{"compound": "gaseous Ga(C5Me5)Me2", "system": "name: dimethyl(pentamethylcyclopentadienyl)gallium", "method": "ωB97M-V//ωB97X-D3(BJ)", "Ga 4p character of the excess-electron orbital in the rearranged anion [%]": 50, "C 2p character of the excess-electron orbital in the rearranged anion [%]": 17, "Ga 4s character of the excess-electron orbital in the rearranged anion [%]": 16, "H 1s character of the excess-electron orbital in the rearranged anion [%]": 7, "fraction of the rearranged anion's excess-electron orbital lying outside the occupied free-atom shells [%]": 6, "r.m.s. radius of the captured electron's orbital in the anion after structural rearrangement [Å]": 2.4}